formula; symmetry; system; functional; longest In–neighbour distance in the first coordination sphere [Å]; out-of-plane strain ε_⊥ for the (100) orientation [%]
In3AlSb2As2; C2; -1.6% biaxial strain in the (100) plane; r2SCAN; 2.814; 1.664